Simulation summary

gaseous BClI2⁺ (doublet, rearranged, cation of: chlorodiiodoborane) was studied in ωB97X-D3(BJ), where its Hirshfeld charge on the B atom equals 0.12 e, its Hirshfeld charge on the Cl atom equals 0.11 e, its Hirshfeld charge on each I atom equals 0.38 e, its Hirshfeld spin population on the B atom equals 0.02, its Hirshfeld spin population on the Cl atom equals -0.01 and its Hirshfeld spin population on each I atom equals 0.49.
Within ωB97X-D3(BJ), gaseous Ir(acac)⁺ (doublet, cation of: (acetylacetonato)iridium) is found to have a zero-point energy of 3.106 eV.
the gas-phase abstraction Ru(EtCp)(dmpd) + H → Ru(cyclo[C(CH2CH2)CHCHCHCH])(dmpd) + H2 (dmpd: 2,4-dimethylpentadienyl) was studied in PBE0-D3(BJ)//ωB97X-D3(BJ) (remark: the same calculation in ωB97M-V missed its lab check on transition metals' reaction enthalpies), where its reaction enthalpy at 298 K equals 46.3 kJ/mol.
Pca2₁ HfO2 ((011) film, equibiaxial strain +2% (tensile positive)) was studied in r2SCAN+rVV10, where its effective coordination number of Hf equals 6.7, its mean bond length of Hf equals 2.141 Å, its effective coordination number of O equals 3.4 and its mean bond length of O equals 2.141 Å.
Within HSE06 on r2SCAN geometries, an O atom (bonded to 3 In and 1 Ga; 4.00 Å from the defect) at interstitial H (charge -1; as a hydroxyl; nearest metals Ga at 2.4 Å, In at 2.4 Å, Zn at 2.5 Å, Zn at 2.7 Å and In at 3.1 Å) in amorphous In-Ga-Zn oxide (In:Ga:Zn = 2:2:1) (remark: such values missed their lab check; a learned potential made the glass; metals trap two of the electrons, and in HSE06 such forms are almost never as stable as charge +1; includes a lasting rearrangement of the glass) is found to have a quadrupole coupling C_Q of ¹⁷O of -2.94 MHz.
Within HSE06 ΔSCF on r2SCAN+rVV10 geometries, a C atom (in C4H10Al; bonded to 2 H, C and Al; one of 2 alike) of reacted AlEt3 (split into C4H10Al (on O) and C2H5 (on Si)) on a-SiO2 (4.1 OH/nm²) (coverage = 0.69/nm2) (remark: its lab check passed, but had no case like this; one small patch, and a learned potential made the glass; the surface is metastable, as it has a lower form; other products may be lower) is found to have a core-level C 1s binding energy (from the vacuum level of the adsorbate-free surface, calibrated to one measured line) of 289.33 eV.
Within r2SCAN+rVV10//rev-vdW-DF2, Si(CH3)3(OCH(CH2N(CH3)2)(CH3)) adsorbed on Ni(111) (remark: the same calculation in rev-vdW-DF2 missed its lab check on binding energies) is found to have a harmonic free energy of adsorption at 10 Pa (200 °C) of -0.25 eV, a harmonic free energy of adsorption at 10 Pa (300 °C) of 0.05 eV and a harmonic free energy of adsorption at 10 Pa (400 °C) of 0.36 eV.
Within r²SCAN, Ga on Zn's site next to interstitial O in InGaZnO4 (space group P2/m) (with its cations ordered, in its lowest form at each charge) (remark: the pair may not be bound; not checked against measurements) is found to have a lowest principal value of the elastic dipole (positive if it expands the crystal) (charge +1, Fermi level at the valence band top) of 9.9 eV, a middle principal value of the elastic dipole (positive if it expands the crystal) (charge +1, Fermi level at the valence band top) of 11.5 eV and a highest principal value of the elastic dipole (positive if it expands the crystal) (charge +1, Fermi level at the valence band top) of 18.7 eV.
Within PBEsol (partly with r2SCAN force constants) + T-matrix, the Al_B defect in BN (space group F-43m) (uncharged) (remark: not checked against measurements) is found to have a resonant phonon-scattering frequency of 10 THz.
Within r2SCAN+rVV10, an unsupported (-101) nanosheet comprising 8 cationic layers of m-ZrO2 (P21/c) (surface oxygen replaced by chlorine (2 Cl per O), 1 O exchanged per side per 35 Å²) (remark: not checked against measurements) is found to have an effective coordination number in cation layer 1 (counted from the surface, mean of both faces) of 5.8, an effective coordination number in cation layer 2 (counted from the surface, mean of both faces) of 6.7, an effective coordination number in cation layer 3 (counted from the surface, mean of both faces) of 6.7 and an effective coordination number in cation layer 4 (counted from the surface, mean of both faces) of 6.7.
HfCl4 on clean InP(110) (0.68 intact molecules per nm²) was studied in HSE06-D3//r2SCAN+rVV10 (remark: the same calculation in r2SCAN+rVV10 missed its lab check), where its adsorption energy (negative if bound) equals -1.77 eV.
an O vacancy with added 2 H near the interface of amorphous SiO2 on amorphous InGaZnO4 (model 2) (0.5 angstroms inside the SiO2 (amorphous) from interface 2) was studied in r²SCAN (remark: one site in one model; the passivant doesn't stay bonded at the defect; this method missed its lab check), where its O-H bond length (charge state +4) equals 0.964 Å, its harmonic O-H stretch wavenumber (charge state +4) equals 3774 cm-1, its anharmonic O-H stretch wavenumber (charge state +4) equals 3601 cm-1, its harmonic O-D stretch wavenumber (charge state +4) equals 2747 cm-1 and its anharmonic O-D stretch wavenumber (charge state +4) equals 2655 cm-1.